{"compound": "α-cristobalite SiO₂(101) surface with 4.9 single silanol groups per nm²", "system": "band of the Si-O stretch of O bonded to Hf and Si (mixed with the Hf-O stretch of O bonded to Hf and Si; motion of the slab's own bonds; one mode per cell) at the reacting site after the step O-Hf(C5H5)(OH)2* + H2O → O-Hf(OH)3* + CpH (earlier: HfCp(NMe2)3 binds at O-H and loses NMe2 as HNMe2, then H2O replaces the grafted group's NMe2 with OH, releasing HNMe2 (twice)), lateral cell size 1.6 nm²", "method": "DFT-PBEsol", "remark": "not checked against measurements; the product may have lower forms; rough, from few k-points", "IR intensity per cell summed over both in-plane directions [km/mol]": 430}
{"compound": "unsupported (111) nanosheet comprising 6 cationic layers of orthorhombic Pca21-HfO₂", "system": "polar axis c, with 1 × (OH⁻ added on the positive face and H⁺ added on the negative face), doped with 1 La for Hf and 1 interstitial H per 45 Å² cell, dopants in the outermost cation layer at the polarization's positive face", "method": "one-shot HSE06 on r2SCAN+rVV10 orbitals and geometries", "remark": "not checked against measurements; includes a lasting rearrangement of the host", "solution energy relative to hexagonal La₂O₃, H₂O and monoclinic HfO₂ [eV per La]": -2.226}
{"compound": "a 2-atom Fe cluster on Rh(111)", "system": "lowest flat-lying form", "method": "DFT-PBEsol", "d_min(Fe-Fe) in the cluster [Å]": 2.58, "shortest distance to a surface Rh atom [Å]": 2.35, "net atomic charge summed over the cluster, Bader method [e]": 0.82, "total Hirshfeld spin moment of the cluster [μB]": 6.6, "metal–support adhesion energy of the whole cluster, with the free cluster held in its adsorbed shape (positive if bound) [eV]": 7.57}
{"compound": "Si(100)-(2×1), with one Br on each dimer atom", "system": "recoil ejection of Si from the surface, kick along the outward normal to the Si atom, which has 4 Si-Si bonds to the surface and lies 3.31 Å below the highest atom, 1.18 nm² cell at 0 K, one trajectory after a recoil of 17.93 eV", "method": "r2SCAN molecular dynamics", "Si kinetic energy perpendicular to the surface at 116.45 fs [eV]": 1.69}
{"compound": "amorphous Ga-Zn mixed oxide with a molar Ga-to-Zn ratio of 5:1", "system": "O atom (neighbours Ga at 1.86 Å (which has 4 O), Ga at 1.89 Å (4 O), Ga at 1.98 Å (4 O); 1.81 Å from the defect) at an O vacancy (charge +2; the missing O was bonded to 3 Ga; nearest metals Ga at 1.8 Å, Ga at 2.4 Å, Ga at 2.6 Å, Ga at 2.9 Å and Ga at 3.3 Å), 1 eV broadening applied, energy calibrant: measured ZnO peak", "method": "r2SCAN with half a core hole", "remark": "not checked against measurements; a learned potential made the glass; includes a lasting rearrangement of the glass", "absolute height of the 1st of 3 peaks in the oxygen K-edge absorption spectrum [Mb]": 1.24, "O K-edge absorption cross section at the 2nd of 3 peaks [Mb]": 0.97, "O K-edge XANES peak cross-section (peak 3 of 3) [Mb]": 0.51}
{"compound": "hydroxylated monoclinic HfO2(-111), with 2.3 terminal OH and 2.3 bridging OH per nm²", "system": "band of the O-H stretch of hydrogen-bonded OH bonded to two Hf (the higher in wavenumber of 2 such; one mode per cell) at the reacting site after the step O-H* + O-Hf(OH)3* → (O)2Hf(OH)2* + H2O (earlier: HfCl4 binds at O-H and loses Cl as HCl, then H2O replaces the grafted group's Cl with OH, releasing HCl (three times)), 1.3 nm² cell", "method": "r2SCAN+rVV10", "remark": "the product may have lower forms", "mean bond distance of the stretching bonds [Å]": 0.970, "Cartesian harmonic force constant k coupling the two atoms along their bond [eV/Å²]": 45.1, "hydrogen-bonded H···O separation [Å]": 1.94}
{"compound": "(001) CuCl₂", "system": "reaction Cu* + 2 Cl* + CF3COOH(g) → Cu vacancy + CuCl(CF3COO)(g) + HCl(g) at a top Cu atom (originally bonded to 4 Cl), lateral cell area of 1.67 nm²", "method": "RPBE//r2SCAN+rVV10", "remark": "r2SCAN+rVV10 missed its lab check on which materials etch; a lower magnetic state may exist; its electronic state is in doubt", "ΔE_overall per atom removed [eV]": 1.57}
{"compound": "amorphous In-Ga-Zn oxide (In:Ga:Zn = 1:4:1)", "system": "O atom (bonded to 1 Ga and 2 Zn; 2.44 Å from the defect) at an O vacancy holding one H (charge -1; as H on metal; the missing O was bonded to 3 Ga and 1 Zn; nearest metals Ga at 1.5 Å, Ga at 1.8 Å, Zn at 2.2 Å, Ga at 2.4 Å and Zn at 3.4 Å)", "method": "LAK on r2SCAN geometries", "remark": "such values missed their lab check; a learned potential made the glass; it may ionize in a larger cell; metals trap two of the electrons, and in HSE06 such forms are almost never as stable as charge +1", "C_Q(¹⁷O) [MHz]": 5.06}
{"compound": "amorphous In-Zn oxide (In:Zn = 1:1)", "system": "In atom (bonded to 4 O; to 5 O without the defect; 2.51 Å from the defect) at an O vacancy (charge +2; the missing O was bonded to 4 In; nearest metals In at 1.7 Å, In at 2.5 Å, In at 2.7 Å, In at 2.7 Å and Zn at 3.5 Å)", "method": "HSE06 on r2SCAN geometries", "remark": "such values missed their lab check, which had only other elements; a learned potential made the glass; the structure isn't a minimum in HSE06; the sign means little, as η is near 1", "¹¹⁵In nuclear quadrupole coupling constant (C_Q) [MHz]": -171}
{"compound": "beta-Si3N4", "space_group": "P63/m", "system": "Ta on Si's site, in the growth that favours it most, with chemical potentials relative to the elements of -1.67 eV for Ta and -1.6 eV for Si", "method": "r2SCAN with HSE06 band edges", "remark": "an unsure finite-size correction; not checked against measurements", "formation energy (charge -3, Fermi level at VBM) [eV]": 17.05}
{"compound": "HfZrO4", "space_group": "Pc", "system": "C on O's site next to W on Hf's site, polar orthorhombic phase, Hf and Zr in alternate (001) planes, charge -2, on the O site with 2 Hf at 2.13 to 2.25 Å and 2 Zr at 2.13 to 2.26 Å, atom: C with 1 W at 1.87 Å, 2 Zr at 2.19 to 2.26 Å and 1 Hf at 2.25 Å, part of the defect", "method": "PBEsol ΔSCF on r2SCAN geometries", "remark": "such values missed their lab check", "C 1s core-level shift with respect to C_O in the -2 charge state [eV]": 1.05}
{"compound": "2H-MoS₂ (P63/mmc) with a substitutional Nb_Mo density of 5.8×10²⁰ cm⁻³ (3.12% of the Mo sublattice)", "system": "layered bulk crystal, periodic neutral dopants, pristine r2SCAN+rVV10 cell, no SOC", "method": "LAK on r2SCAN+rVV10 geometries", "remark": "not checked against measurements", "hole–dopant scattering potential (rms matrix element × cell volume) for states 0.57 Å⁻¹ apart and 0.48 eV from the band edge [eV Å³]": 86}
{"compound": "substitutional Cu at a site 2.2 Å below the Ti(0001) surface", "method": "RPBE on rescaled rev-vdW-DF2 geometries", "remark": "the same calculation in rev-vdW-DF2 missed its lab check on pure metals; magnetic, but relaxed without spin", "substitution energy E_sub (Cu on the Ti site, elemental solid reference states) [eV]": 0.27, "energy of segregation from the corresponding site 4.5 Å deep to this site (negative if favorable) [eV]": 0.18}
{"compound": "CoSi2", "space_group": "Fm-3m", "system": "Fe migration by the vacancy mechanism, on Co's site, paired with a vacancy of Co", "method": "DFT-r2SCAN", "remark": "not checked against measurements; an upper bound; a lower path may be missing; activation energies built on it missed their lab check", "migration barrier in all three dimensions [eV]": 2.31, "energy of the highest solute–vacancy exchange transition state above the lowest-energy solute–vacancy pair [eV]": 1.74}
{"compound": "zinc-blende SiGe", "space_group": "F-43m", "system": "vacancy of Si next to interstitial O, an ordered alloy, net spin 1 μB at charge -1 and 0 μB at charge -2", "method": "DD-r2SCAN", "remark": "the same atoms are lower as another defect", "mass-weighted lattice relaxation ΔQ between the -1 and -2 charge states [amu^½ Å]": 2.33, "maximum displacement of any atom between the q = -1 and q = -2 geometries [Å]": 0.13}
{"compound": "amorphous InGaZnO₄ with a surface OH density of 6.9 nm⁻²", "system": "band of the bend of OH bonded to Si (one mode per cell) at the reacting site after the step O-SiH2(NEt2)* + H2O → O-SiH2(OH)* + HNEt2 (earlier: SiH2(NEt2)2 binds at O-H and loses NEt2 as HNEt2), lateral cell size 1.2 nm²", "method": "rev-vdW-DF2", "remark": "such values missed their lab check in r2SCAN+rVV10; one small patch, and a learned potential made the glass; the product may have lower forms", "harmonic vibrational frequency [cm-1]": 1183}